Computed values

| crystal | space group | functional | 450 nm reflectance [%] | 550 nm reflectance [%] | 633 nm reflectance [%] | 650 nm reflectance [%] |
|---|---|---|---|---|---|---|
| Y2RhCu | P4/mmm | r²SCAN | 41 | 42 | 55 | 57 |
| Rh2UGe2 | No. 139 | r²SCAN | 46 | 50 | 54 | 54 |
| AlPd2Mg2 | No. 71 | r²SCAN | 55 | 58 | 61 | 63 |
| Ga3RhYGe | No. 107 | r²SCAN | 54 | 56 | 54 | 54 |
| PtCo2Y3 | No. 123 | r²SCAN | 46 | 49 | 52 | 52 |
| Ba2Zn5Ge | Cmcm | r²SCAN | 49 | 58 | 65 | 64 |
| Y8CN3S4 | No. 166 | r²SCAN | 18 | 16 | 12 | 15 |
| WRh2Ir | Cmcm | r²SCAN | 65 | 62 | 61 | 60 |
| IrRhMgGe | No. 216 | r²SCAN | 47 | 48 | 49 | 49 |
| Pd2Y2Si | No. 15 | r²SCAN | 45 | 52 | 55 | 56 |
| AuAgCa2 | No. 26 | r²SCAN | 58 | 60 | 63 | 64 |
| ThCr2Si2-type Ni2PrAs2 | - | r²SCAN | 40 | 46 | 56 | 57 |
| In5Pd2Sr | No. 71 | r²SCAN | 60 | 68 | 69 | 69 |
| Cu6Se2S | No. 12 | r²SCAN | 38 | 42 | 40 | 40 |
| Zr4SnSe8 | R-3m | r2SCAN+rVV10 | 33 | 42 | 36 | 36 |
| Y5LaTe6 | No. 12 | r2SCAN+rVV10 | 10 | 24 | 42 | 46 |
| RuTiHf | No. 38 | r²SCAN | 55 | 56 | 58 | 58 |
| Sc2PdAu | Fm-3m | r²SCAN | 23 | 34 | 57 | 59 |
| Sn4Ag2Y3 | No. 12 | r²SCAN | 50 | 50 | 51 | 51 |
| Au6InGe2 | C2/m | r²SCAN | 72 | 75 | 76 | 76 |
| AlMgB4 | No. 71 | r²SCAN | 31 | 51 | 49 | 52 |
| Y2Mg3Ag9 | C222 | r²SCAN | 58 | 68 | 75 | 76 |
| Pt6Ni2W | No. 12 | r²SCAN | 67 | 69 | 69 | 69 |
| inverse perovskite AlSc3N | - | r²SCAN | 57 | 50 | 53 | 53 |